DFT results

At the PBE+D4 level, ZnSiO<sub>3</sub> [Cm] ((001) in-plane biaxial strain of +2%, no out-of-plane cell relaxation) shows a computed direct gap E<sub>g</sub>,dir of 1.046 eV.
According to PBE+SOC, AlAg [P-6m2] (-2% biaxial strain parallel to (0001)) has an average DOS within approximately ±0.2 eV of the Fermi level of 0.236 states/eV per atom and an average electron speed at the Fermi level of 9.829 10⁵ m/s.
According to DFT (PBE), AlTi<sub>2</sub>La<sub>3</sub>O<sub>9</sub> [P-3m1] has a magnetic moment per atom of 0.06 Bohr magnetons per atom.
According to DFT (PBEsol), CdSnTe<sub>2</sub> [R-3m] (shear strain of +1.12% between the [0001] and [11-20] directions) has an average DOS within approximately ±0.2 eV of the Fermi level of 0.275 states/eV per atom, an average electron speed at the Fermi level of 6.534 10⁵ m/s, a ΔE vs. the undeformed cell of 0.302 meV per atom and a shearing stress of 0.295 GPa.